r2SCAN run on Ca-Ag-Au compound Ca3AgAu4 (space group P4/mmm) finished: real dielectric function ε_1(633 nm) = -8.7, Im(ε) at 633 nm = 15